[vdW-DF3-opt2] Pt3TeSe5, Bi substituting for Te in a sheet, 1 in 4 (remark: doubtful: it includes the strain energy of another functional's geometry): ΔE_sub = 0.81 eV
[r2SCAN] Zr4AgZn (P4/mmm), neutral Zn-on-Zr antisite (13-fold site), 24-atom cell, from the pure elements: E_form = 0.15 eV